DFT results

| crystal | space group | system | theory | anisotropic Eliashberg T_c (r2SCAN, with any spin-orbit correction) [K] |
|---|---|---|---|---|
| Zr4NbN2 | I4/mmm | spin-orbit: if heavy | anisotropic Eliashberg theory in r2SCAN | 11.8 |
| orthorhombic MoB | - | spin-orbit: if heavy | anisotropic Eliashberg theory in r2SCAN | 4.8 |